Simulation summary

With r2SCAN+rVV10 with PBEsol's Born charges and ε∞, we obtain for perovskite KNbO3 ((001) film at -1% biaxial strain, space group Cm, pseudocubic axes a ≤ b, single domain at 0 K and fixed strain) (remark: this method missed its lab check; functionals give different space groups; the cell is polar, so this may be a frozen ferroelectric's response) a static relative permittivity ε_r (lowest principal value) of 19.2, a middle eigenvalue of ε_static of 98.5 and a largest principal component of the total (electronic + ionic) static dielectric tensor of 147.
Calculations on a rutile cell of 8 TiO2 formula units in which 1 Ga and 1 P occupy Ti sites (most stable configuration found, fully relaxed cell, P1 symmetry, parent rutile axes a ≤ b, monodomain response at 0 K and fixed strain) with DFT-LDA (remark: the same calculation in r2SCAN+rVV10 missed its lab check; functionals give different space groups; the cell is polar, so this may be a frozen ferroelectric's response; undoped rutile TiO2 comes out much too soft) yield a static relative permittivity ε_r (lowest principal value) of 60.7, a middle eigenvalue of ε_static of 68.4 and a largest principal component of the total (electronic + ionic) static dielectric tensor of 102.
With r2SCAN+rVV10 with PBEsol's Born charges and ε∞, we obtain for anatase-phase TiO2 in which 1 Lu and 1 Ta replace Ti atoms in a cell of 8 formula units (most stable of the configurations tested, unstressed P2 structure, axes as in ideal anatase with a ≤ b, single-domain constant-strain values at 0 K) (remark: this method missed its lab check; functionals disagree over twofold along one direction; functionals disagree on whether it's polar; the cell is polar, so this may be a frozen ferroelectric's response; its symmetry isn't settled) a static relative permittivity ε_r (lowest principal value) of 21.1, a middle eigenvalue of ε_static of 61.7 and a largest principal component of the total (electronic + ionic) static dielectric tensor of 73.4.
Calculations on TiO2 (anatase, 8 f.u.) with Sb on 2 of the Ti sites and N on 2 of the O sites (lowest arrangement found, stress-free, space group Pmm2, the ideal anatase cell's axes a ≤ b, single domain at 0 K and fixed strain) with r2SCAN+rVV10 with PBEsol's Born charges and ε∞ (remark: this method missed its lab check; a very soft mode makes the permittivity uncertain along one axis; functionals disagree over twofold along one direction; functionals disagree on whether it's polar; the cell is polar, so this may be a frozen ferroelectric's response) yield a static relative permittivity ε_r (lowest principal value) of 20.2, a middle eigenvalue of ε_static of 49.0 and a largest principal component of the total (electronic + ionic) static dielectric tensor of 151.
With DFT-LDA, we obtain for SrTiO3 perovskite containing 1 titanium vacancy and 2 oxygen vacancies per 4 formula units (most stable configuration found, fully relaxed cell, monoclinic Cm, pseudocubic a ≤ b ≤ c, monodomain, constant strain, T = 0 K) (remark: the same calculation in r2SCAN+rVV10 missed its lab check; functionals disagree on whether it's polar; the cell is polar, so this may be a frozen ferroelectric's response; omits the quantum motion that keeps real SrTiO3 non-polar) a static relative permittivity ε_r (lowest principal value) of 20.7, a middle eigenvalue of ε_static of 30.0 and a largest principal component of the total (electronic + ionic) static dielectric tensor of 126.
Calculations on the anatase polymorph of TiO2 with 2 O-site vacancies and substitution of 4 Ti by Y per 8 formula units (lowest-energy config. found, stress = 0, SG C2/c, ideal anatase axes, a ≤ b, single domain, const. strain, T = 0 K) with DFT-LDA (remark: the same calculation in r2SCAN+rVV10 missed its lab check; the anatase cell is probably only metastable; the anatase cell is partly reconstructed) yield a static relative permittivity ε_r (lowest principal value) of 10.8, a middle eigenvalue of ε_static of 10.8 and a largest principal component of the total (electronic + ionic) static dielectric tensor of 26.2.
With r2SCAN+rVV10 with PBEsol's Born charges and ε∞, we obtain for SrTiO3 (perovskite, 8 f.u. cell, 2 Hf in place of Ti) (one quasi-random cell, stress-free, space group Cc, pseudocubic axes a ≤ b ≤ c, single domain at 0 K and fixed strain) (remark: this method missed its lab check; a very soft mode makes the permittivity uncertain along one axis; functionals give different space groups; the cell is polar, so this may be a frozen ferroelectric's response; omits the quantum motion that keeps real SrTiO3 non-polar) a static relative permittivity ε_r (lowest principal value) of 49.3, a middle eigenvalue of ε_static of 246 and a largest principal component of the total (electronic + ionic) static dielectric tensor of 417.
With r2SCAN+rVV10 with PBEsol's Born charges and ε∞, we obtain for rutile-phase TiO2 containing 4 In in place of Ti and 2 vacant O sites per 8 formula units (lowest arrangement found, stress-free, space group Imma, the ideal rutile cell's axes a ≤ b, single domain at 0 K and fixed strain) (remark: this method missed its lab check; the rutile cell is probably only metastable; undoped rutile TiO2 comes out much too soft) a static relative permittivity ε_r (lowest principal value) of 10.7, a middle eigenvalue of ε_static of 19.2 and a largest principal component of the total (electronic + ionic) static dielectric tensor of 25.8.
With r2SCAN+rVV10 with PBEsol's Born charges and ε∞, we obtain for a rutile-type TiO2–GeO2 superlattice with (001) interfaces (period of 7 + 1 cation planes, zero-stress cell, C2/m symmetry, axes of the ideal rutile cell with a ≤ b, single domain, constant strain, T = 0 K) (remark: this method missed its lab check; undoped rutile TiO2 comes out much too soft) a static relative permittivity ε_r (lowest principal value) of 147, a middle eigenvalue of ε_static of 166 and a largest principal component of the total (electronic + ionic) static dielectric tensor of 182.
Calculations on SrTiO3 (perovskite, 4 f.u. cell, 1 In in place of Ti, 1 F in place of O) (lowest-energy configuration found, zero stress, space group P1, pseudocubic axes a ≤ b ≤ c, single-domain response at 0 K and constant strain) with r2SCAN+rVV10 with PBEsol's Born charges and ε∞ (remark: this method missed its lab check; a very soft mode makes the permittivity uncertain along one axis; the cell is polar, so this may be a frozen ferroelectric's response; omits the quantum motion that keeps real SrTiO3 non-polar) yield a static relative permittivity ε_r (lowest principal value) of 41.5, a middle eigenvalue of ε_static of 50.6 and a largest principal component of the total (electronic + ionic) static dielectric tensor of 109.
Calculations on rutile TiO2 with 2 Al for Ti and 1 O vacancy in 8 formula units (lowest arrangement found, (101) film at +1% biaxial strain, space group P1, the ideal rutile cell's axes, single domain at 0 K and fixed strain) with DFT-LDA (remark: the same calculation in r2SCAN+rVV10 missed its lab check; undoped rutile TiO2 comes out much too soft) yield a static relative permittivity ε_r (lowest principal value) of 28.7, a middle eigenvalue of ε_static of 30.6 and a largest principal component of the total (electronic + ionic) static dielectric tensor of 72.8.
Calculations on perovskite SrTiO3 with 1 Ti substituting for Sr and 1 Sr vacancy per 4 formula units (lowest-energy configuration found, zero stress, space group P1, pseudocubic axes a ≤ b ≤ c, single-domain response at 0 K and constant strain) with r2SCAN+rVV10 with PBEsol's Born charges and ε∞ (remark: this method missed its lab check; omits the quantum motion that keeps real SrTiO3 non-polar) yield a static relative permittivity ε_r (lowest principal value) of 14.6, a middle eigenvalue of ε_static of 26.8 and a largest principal component of the total (electronic + ionic) static dielectric tensor of 31.8.
With DFT (PBEsol), we obtain for rutile TiO2 ((001) film at +1% biaxial strain, space group I212121, the ideal rutile cell's axes a ≤ b, single domain at 0 K and fixed strain) (remark: the same calculation in r2SCAN+rVV10 missed its lab check; its symmetry isn't settled; undoped rutile TiO2 comes out much too soft) a static relative permittivity ε_r (lowest principal value) of 181, a middle eigenvalue of ε_static of 189 and a largest principal component of the total (electronic + ionic) static dielectric tensor of 520.
Calculations on anatase TiO2 with 2 Dy for Ti and 1 O vacancy in 12 formula units (lowest arrangement found, stress-free, space group P1, the ideal anatase cell's axes a ≤ b, single domain at 0 K and fixed strain) with DFT (PBEsol) (remark: the same calculation in r2SCAN+rVV10 missed its lab check; the anatase cell is partly reconstructed; the cell is polar, so this may be a frozen ferroelectric's response) yield a static relative permittivity ε_r (lowest principal value) of 24.8, a middle eigenvalue of ε_static of 27.3 and a largest principal component of the total (electronic + ionic) static dielectric tensor of 38.6.
Calculations on SrTiO3 (perovskite, 4 f.u. cell, 1 Hf in place of Ti) (stress-free, space group P1, pseudocubic axes a ≤ b ≤ c, single domain at 0 K and fixed strain) with DFT (PBEsol) (remark: the same calculation in r2SCAN+rVV10 missed its lab check; functionals disagree over twofold along one direction; the cell is polar, so this may be a frozen ferroelectric's response; omits the quantum motion that keeps real SrTiO3 non-polar) yield a static relative permittivity ε_r (lowest principal value) of 52.5, a middle eigenvalue of ε_static of 112 and a largest principal component of the total (electronic + ionic) static dielectric tensor of 128.
With DFT (PBEsol), we obtain for SrTiO3 perovskite ((111) film at +3% biaxial strain, space group Cc, pseudocubic axes a ≤ b ≤ c, single domain at 0 K and fixed strain) (remark: the same calculation in r2SCAN+rVV10 missed its lab check; the cell is polar, so this may be a frozen ferroelectric's response; omits the quantum motion that keeps real SrTiO3 non-polar) a static relative permittivity ε_r (lowest principal value) of 50.9, a middle eigenvalue of ε_static of 60.8 and a largest principal component of the total (electronic + ionic) static dielectric tensor of 145.
With DFT-LDA, we obtain for a rutile-type TiO2–HfO2 superlattice with (110) interfaces (1 and 1 cation planes in turn, stress-free, space group Pm, the ideal rutile cell's axes a ≤ b, single domain at 0 K and fixed strain) (remark: the same calculation in r2SCAN+rVV10 missed its lab check; the cell is polar, so this may be a frozen ferroelectric's response; undoped rutile TiO2 comes out much too soft) a static relative permittivity ε_r (lowest principal value) of 28.0, a middle eigenvalue of ε_static of 44.8 and a largest principal component of the total (electronic + ionic) static dielectric tensor of 119.
With r2SCAN+rVV10 with PBEsol's Born charges and ε∞, we obtain for BaSnO3 perovskite ((111) film at 0% biaxial strain, space group Pm-3m, pseudocubic axes a ≤ b ≤ c, single domain at 0 K and fixed strain) (remark: not checked against measurements) a static relative permittivity ε_r (lowest principal value) of 18.2, a middle eigenvalue of ε_static of 18.4 and a largest principal component of the total (electronic + ionic) static dielectric tensor of 18.4.
With r2SCAN+rVV10 with PBEsol's Born charges and ε∞, we obtain for SrTiO3 (perovskite, 4 f.u. cell, 1 Ba in place of Sr) ((110) film at 0% biaxial strain, space group Pm, pseudocubic axes a ≤ b, single domain at 0 K and fixed strain) (remark: this method missed its lab check; functionals disagree over twofold along one direction; for one orientation of the dopants; the cell is polar, so this may be a frozen ferroelectric's response; omits the quantum motion that keeps real SrTiO3 non-polar) a static relative permittivity ε_r (lowest principal value) of 108, a middle eigenvalue of ε_static of 233 and a largest principal component of the total (electronic + ionic) static dielectric tensor of 260.
With DFT (PBEsol), we obtain for Y/V co-substituted anatase TiO2 with 1 Y and 1 V on the Ti sublattice per 8 f.u. (Cm symmetry, lowest in energy of the configurations tested, zero-stress cell, axes as in ideal anatase (a ≤ b), single domain at constant strain and 0 K) (remark: the same calculation in r2SCAN+rVV10 missed its lab check; a very soft mode makes the permittivity uncertain along one axis; functionals disagree over twofold along one direction; functionals give different space groups; the cell is polar, so this may be a frozen ferroelectric's response) a static relative permittivity ε_r (lowest principal value) of 21.9, a middle eigenvalue of ε_static of 58.6 and a largest principal component of the total (electronic + ionic) static dielectric tensor of 391.
Calculations on defective SrTiO3 in the perovskite structure with 1 O vacancy and 2 Ti-site Er per 4 f.u. (most stable configuration found, fully relaxed, Pm symmetry, pseudocubic a ≤ b ≤ c, clamped single-domain values at 0 K) with DFT-LDA (remark: the same calculation in r2SCAN+rVV10 missed its lab check; omits the quantum motion that keeps real SrTiO3 non-polar) yield a static relative permittivity ε_r (lowest principal value) of 16.5, a middle eigenvalue of ε_static of 19.2 and a largest principal component of the total (electronic + ionic) static dielectric tensor of 26.3.
With r2SCAN+rVV10 with PBEsol's Born charges and ε∞, we obtain for TiO2 in the rutile structure with In on 2 of the Ti sites and Cl on 2 of the O sites in 8 formula units (lowest arrangement found, stress-free, space group Imma, the ideal rutile cell's axes a ≤ b, single domain at 0 K and fixed strain) (remark: this method missed its lab check; undoped rutile TiO2 comes out much too soft) a static relative permittivity ε_r (lowest principal value) of 33.3, a middle eigenvalue of ε_static of 35.2 and a largest principal component of the total (electronic + ionic) static dielectric tensor of 238.
Calculations on a rutile cell of 8 TiO2 formula units in which 2 Al and 2 Sb occupy Ti sites (lowest arrangement found, stress-free, space group Cmmm, the ideal rutile cell's axes a ≤ b, single domain at 0 K and fixed strain) with DFT-LDA (remark: the same calculation in r2SCAN+rVV10 missed its lab check; undoped rutile TiO2 comes out much too soft) yield a static relative permittivity ε_r (lowest principal value) of 17.8, a middle eigenvalue of ε_static of 27.7 and a largest principal component of the total (electronic + ionic) static dielectric tensor of 69.9.
Calculations on CaTiO3 (perovskite, 8 f.u. cell, 7 Hf in place of Ti) (single stress-free SQS, space group P-1, pseudocubic axes a ≤ b ≤ c, single-domain response at 0 K and constant strain) with DFT-LDA (remark: the same calculation in r2SCAN+rVV10 missed its lab check; r2SCAN+rVV10 overestimates undoped CaTiO3's permittivity) yield a static relative permittivity ε_r (lowest principal value) of 32.1, a middle eigenvalue of ε_static of 33.5 and a largest principal component of the total (electronic + ionic) static dielectric tensor of 50.9.